Calculated properties

When trigonal EuZn2As2 (P-3m1) is calculated with r2SCAN, the electric field gradient Vzz at Eu is -0.70 ×10²¹ V/m², the electric field gradient asymmetry η at the europium nucleus is 0.00, the abs(CQ) for Eu is 15.3 MHz, the position of the highest-frequency peak in the europium NQR spectrum is 4.59 MHz, the electric field gradient Vzz at Zn is 0.55 ×10²¹ V/m² and the electric field gradient asymmetry η at the zinc nucleus is 0.00. When tetragonal Ca2RhPd (P4/mmm) is calculated with r2SCAN, the electric field gradient Vzz at Pd is 3.60 ×10²¹ V/m², the electric field gradient asymmetry η at the palladium nucleus is 0.00, the abs(CQ) for Pd is 57.5 MHz and the position of the highest-frequency peak in the palladium NQR spectrum is 17.3 MHz. We ran r2SCAN on tetragonal VCoRhGe (I-4m2) and found that its electric field gradient Vzz at V is 1.93 ×10²¹ V/m², its electric field gradient asymmetry η at the vanadium nucleus is 0.00, its abs(CQ) for V is 2.42 MHz, its position of the highest-frequency peak in the vanadium NQR spectrum is 0.519 MHz, its electric field gradient Vzz at Co is -0.19 ×10²¹ V/m² and its electric field gradient asymmetry η at the cobalt nucleus is 0.00. We ran r2SCAN on orthorhombic TaNiPd (Cmcm) and found that its electric field gradient Vzz at Ta is 7.10 ×10²¹ V/m², its electric field gradient asymmetry η at the tantalum nucleus is 0.31, its abs(CQ) for Ta is 544 MHz, its position of the highest-frequency peak in the tantalum NQR spectrum is 115 MHz, its electric field gradient Vzz at Ni is -1.93 ×10²¹ V/m² and its electric field gradient asymmetry η at the nickel nucleus is 0.28. When rhombohedral Sc4CuZn2Al (R-3m) is calculated with r2SCAN, the electric field gradient Vzz at Cu is 1.55 ×10²¹ V/m², the electric field gradient asymmetry η at the copper nucleus is 0.00, the abs(CQ) for Cu is 8.22 MHz, the position of the highest-frequency peak in the copper NQR spectrum is 4.11 MHz, the electric field gradient Vzz at Zn is -0.04 ×10²¹ V/m² and the electric field gradient Vzz at Al is -0.42 ×10²¹ V/m². We ran r2SCAN+U on monoclinic CuRuTeO6 (C2/c) and found that its electric field gradient Vzz at Cu is -20.8 ×10²¹ V/m², its electric field gradient asymmetry η at the copper nucleus is 0.19, its abs(CQ) for Cu is 110 MHz, its position of the highest-frequency peak in the copper NQR spectrum is 55.5 MHz, its electric field gradient Vzz at Ru is 9.16 ×10²¹ V/m² and its electric field gradient asymmetry η at the ruthenium nucleus is 0.24. We ran r2SCAN+rVV10 on orthorhombic Cs2SnAs (Pbcm) and found that its electric field gradient Vzz at Sn is 11.6 ×10²¹ V/m², its electric field gradient asymmetry η at the tin nucleus is 0.45, its electric field gradient Vzz at As is -19.6 ×10²¹ V/m², its electric field gradient asymmetry η at the arsenic nucleus is 0.12, its abs(CQ) for As is 147 MHz and its position of the highest-frequency peak in the arsenic NQR spectrum is 73.8 MHz. We ran r2SCAN on monoclinic AcAl(PO4)2 (C2/m) and found that its electric field gradient Vzz at P is -1.45 ×10²¹ V/m² and its electric field gradient asymmetry η at the phosphorus nucleus is 0.19. We ran r2SCAN on Y4MgAgAl2 (R-3m) and found that its electric field gradient Vzz at Mg is -0.31 ×10²¹ V/m², its electric field gradient asymmetry η at the magnesium nucleus is 0.00, its abs(CQ) for Mg is 1.49 MHz, its position of the highest-frequency peak in the magnesium NQR spectrum is 0.447 MHz, its electric field gradient Vzz at Ag is 1.83 ×10²¹ V/m² and its electric field gradient asymmetry η at the silver nucleus is 0.00. We ran r2SCAN on orthorhombic NaGd2CuS4 (Cmcm) and found that its electric field gradient Vzz at Na is 0.33 ×10²¹ V/m², its electric field gradient asymmetry η at the sodium nucleus is 0.56, its abs(CQ) for Na is 0.834 MHz, its position of the highest-frequency peak in the sodium NQR spectrum is 0.438 MHz, its electric field gradient Vzz at Gd is -1.82 ×10²¹ V/m² and its electric field gradient asymmetry η at the gadolinium nucleus is 0.27. When monoclinic LiMoO2 (C2/m) is calculated with r2SCAN+U, the electric field gradient Vzz at Li is 0.111 ×10²¹ V/m², the electric field gradient asymmetry η at the lithium nucleus is 0.91, the abs(CQ) for Li is 0.108 MHz, the position of the highest-frequency peak in the lithium NQR spectrum is 0.061 MHz, the electric field gradient Vzz at Mo is 1.13 ×10²¹ V/m² and the electric field gradient asymmetry η at the molybdenum nucleus is 0.68. We ran r2SCAN+rVV10 on RbPb2InCl8 (P2/m) and found that its electric field gradient Vzz at Rb is 3.84 ×10²¹ V/m², its electric field gradient asymmetry η at the rubidium nucleus is 0.31, its abs(CQ) for Rb is 12.4 MHz, its position of the highest-frequency peak in the rubidium NQR spectrum is 6.29 MHz, its electric field gradient Vzz at Pb is -10.8 ×10²¹ V/m² and its electric field gradient asymmetry η at the lead nucleus is 0.99. We ran r2SCAN on cubic V6AuAl (Pm-3) and found that its electric field gradient Vzz at V is -0.96 ×10²¹ V/m², its electric field gradient asymmetry η at the vanadium nucleus is 0.79, its abs(CQ) for V is 1.21 MHz, its position of the highest-frequency peak in the vanadium NQR spectrum is 0.241 MHz, its electric field gradient Vzz at Al is 0.34 ×10²¹ V/m² and its electric field gradient asymmetry η at the aluminum nucleus is 0.00. We ran r2SCAN on orthorhombic Cu3HfS4 (Amm2) and found that its electric field gradient Vzz at Hf is -21.8 ×10²¹ V/m², its electric field gradient asymmetry η at the hafnium nucleus is 0.14, its abs(CQ) for Hf is 1778 MHz and its position of the highest-frequency peak in the hafnium NQR spectrum is 380 MHz. We ran r2SCAN on hexagonal Mn4CuGaC2 (P-6m2) and found that its electric field gradient Vzz at Cu is -5.46 ×10²¹ V/m², its electric field gradient asymmetry η at the copper nucleus is 0.00, its abs(CQ) for Cu is 29.1 MHz, its position of the highest-frequency peak in the copper NQR spectrum is 14.5 MHz, its electric field gradient Vzz at Ga is -9.76 ×10²¹ V/m² and its electric field gradient asymmetry η at the gallium nucleus is 0.00. We ran r2SCAN on tetragonal MgMn2Pd9 (P4/mmm) and found that its electric field gradient Vzz at Mg is 0.06 ×10²¹ V/m², its electric field gradient asymmetry η at the magnesium nucleus is 0.00, its abs(CQ) for Mg is 0.300 MHz, its position of the highest-frequency peak in the magnesium NQR spectrum is 0.090 MHz, its electric field gradient Vzz at Mn is -0.12 ×10²¹ V/m² and its electric field gradient asymmetry η at the manganese nucleus is 0.00.